We ran PET-OMat-S (machine-learned potential) on hexagonal CoSe [P6_3/mmc] (remark: without LO-TO splitting) and found that its highest-frequency Γ mode without LO–TO splitting is 224 cm-1.
We ran SevenNet-0 (machine-learned potential) on tetragonal LiAlSn2O6 [P4/mmm] (remark: without LO-TO splitting) and found that its highest-frequency Γ mode without LO–TO splitting is 809 cm-1.